{"compound": "near-interface C_O with added H in a-SiO₂/a-InGaZnO₄ (model 2)", "system": "3.7 Å into the amorphous InGaZnO4 from interface 1", "method": "HISS", "remark": "one site in one model; a metastable level in HSE06; the glass itself may hold the carrier; includes a wider rearrangement of the stack; the same calculation in HSE06 missed its lab check", "(+2/+1) charge transition level above the VBM of amorphous InGaZnO₄ [eV]": 2.65, "(+1/0) charge transition level above the VBM of amorphous InGaZnO₄ [eV]": 3.08}
{"compound": "carbon substituting for oxygen near the interface of amorphous Al₂O₃ on amorphous InGaZnO₄", "system": "0.1 Å into the amorphous InGaZnO4 from interface 2", "method": "r2SCAN meta-GGA", "remark": "one site in one model; a metastable level in HSE06; the glass itself may hold the carrier; the same calculation in HSE06 missed its lab check", "(+1/0) charge transition level above the VBM of amorphous InGaZnO₄ [eV]": 1.32}